First-principles data

Crystal & System & Functional & Remark & Reaction threshold energy from thermochemistry at 0 K [eV] \\
\hline
gas-phase ion-pair formation e⁻ + TiCpMe3 → TiMe3⁺ + Cp⁻ + e⁻ & - & PBE0-D3(BJ)//ωB97X-D3(BJ) & not checked against measurements & 8.83 \\
the gas-phase dissociative electron attachment e⁻ + AlH(PH3) → Al(PH3)⁻ + H & - & ωB97M-V//ωB97X-D3(BJ) & not checked against measurements & 2.75 \\
SnClBr⁻ + Br dissociation channel of electron attachment to an isolated SnClBr$_2$ molecule & - & r²SCAN-D4//ωB97X-D3(BJ) & not checked against measurements & -0.12 \\
the gas-phase ion-pair formation e⁻ + Ru(allyl)2(cod) → Ru(allyl)2⁻ + cod⁺ + e⁻ & cod: 1,5-cyclooctadiene & r²SCAN-D4//ωB97X-D3(BJ) & not checked against measurements & 9.51 \\
dissociative electron capture by gaseous (SiH$_3$)$_2$O to form the SiH$_3$⁻ anion and neutral SiH$_3$O & - & PBE0-D3(BJ)//ωB97X-D3(BJ) & not checked against measurements & 3.89 \\
dissociative electron capture by gaseous SnF$_4$(C$_2$H$_4$) to form the SnF$_4$⁻ anion and neutral C$_2$H$_4$ & - & PBE0-D3(BJ)//ωB97X-D3(BJ) & not checked against measurements & -2.13 \\
ionizing collision of an electron with a free VS molecule yielding V + S⁺ + 2e & - & PBE0-D3(BJ)//ωB97X-D3(BJ) & not checked against measurements; a ground state's spin is unsure & 15.10 \\
gas-phase reaction e + SbCl$_4$ → SbCl$_3$ + Cl⁺ + 2e & - & ωB97M-V//ωB97X-D3(BJ) & not checked against measurements & 13.86 \\
gas-phase dissociative electron attachment e⁻ + PH2Et → PHEt + H⁻ & - & PBE0-D3(BJ)//ωB97X-D3(BJ) & not checked against measurements & 2.73 \\
gas-phase dissociative electron attachment e⁻ + GeCl3(NEtMe) → GeCl2(NEtMe)⁻ + Cl & - & PBE0-D3(BJ)//ωB97X-D3(BJ) & not checked against measurements & 0.81 \\
the gas-phase dissociative ionization e⁻ + GaEt2Cl → GaEt2⁺ + Cl + 2 e⁻ & - & ωB97M-V//ωB97X-D3(BJ) & not checked against measurements & 10.49 \\
the gas-phase dissociative ionization e⁻ + PtCl4 → PtCl3 + Cl⁺ + 2 e⁻ & - & ωB97M-V//ωB97X-D3(BJ) & not checked against measurements & 14.60 \\
gas-phase dissociative electron attachment e⁻ + SiH2(NCMe) → SiH2⁻ + MeCN & NCMe: acetonitrile & B2GP-PLYP-D3(BJ)//ωB97X-D3(BJ) & not checked against measurements & -0.12 \\
I⁻ + Ga channel in DEA to gaseous GaI & - & PBE0-D3(BJ)//ωB97X-D3(BJ) & not checked against measurements & 0.52 \\
electron-induced dipolar dissociation of gaseous CH$_3$F into F⁻ and CH$_3$⁺ & - & B2GP-PLYP-D3(BJ)//ωB97X-D3(BJ) & not checked against measurements & 11.04 \\
electron-attachment-induced cleavage of vapor-phase BClI into neutral BCl and the atomic iodine anion & - & B2GP-PLYP-D3(BJ)//ωB97X-D3(BJ) & not checked against measurements & -0.95 \\